Computed values

- GaIn2PAs2 in P3m1, No. 156: PBE+D3(BJ) calculated gap between filled and empty levels 0.000 eV
- NbGaS2Se2 in Pm, No. 6: optB88-vdW calculated gap between filled and empty levels 0.047 eV
- ordered Sn0.25Si0.75 in P3m1, No. 156: PBEsol calculated gap between filled and empty levels 0.000 eV
- CdHg2Te3 in P3m1, neutral Cd vacancy, 24-atom cell: PBEsol calculated gap between filled and empty levels 0.000 eV
- Cd2SSe in P4/mmm, neutral Se vacancy, 32-atom cell: PBE+D4 calculated gap between filled and empty levels 0.000 eV
- WMo3Te8 in P-6m2, neutral Te vacancy (site 4 of 4), 36-atom cell: PBE calculated gap between filled and empty levels 0.000 eV
- In3P2As in P3m1, No. 156, neutral In-on-P antisite defect (site 2 of 2), cell size N_atoms = 24: LDA calculated gap between filled and empty levels 0.000 eV
- Na2H6SeSO10 in P1, No. 1, Pb dopant on a Na site (site 1 of 2), on 1 of 4 sublattice sites: HSE06 calculated gap between filled and empty levels 2.596 eV, net spin moment of the cell 1 μB, largest spin moment on one atom 0.232 μB
- graphite (carbon) in P63/mmc, No. 194, neutral vacancy (site 1 of 2), biaxial ε_∥ = +3% on (0001), 48 atoms/cell: rVV10 (remark: doubtful: the moment doesn't fit the electron count, so bands are partly filled on this k-mesh) calculated gap between filled and empty levels 0.000 eV
- CdAs2 in I4122, Ga substituting for Cd, 1 in 8: rVV10 calculated gap between filled and empty levels 0.000 eV
- MoWS2Te2 in P-6m2, No. 187, neutral Cu interstitial, cell size N_atoms = 24: rev-vdW-DF2 calculated gap between filled and empty levels 0.000 eV
- In4TeSe2S in P3m1, No. 156, Bi dopant on a S site, on 1 of 4 sublattice sites: PBE+D3(BJ) (remark: doubtful: the moment doesn't fit the electron count, so bands are partly filled on this k-mesh) calculated gap between filled and empty levels 0.000 eV